DFT results

With HSE06+D3(BJ), we obtain for C₁₀H₄F₃NO₂S (P2₁/c, monoclinic) (under 4 GPa pressure) (remark: without LO-TO splitting) a top optical phonon of 3346 cm⁻¹.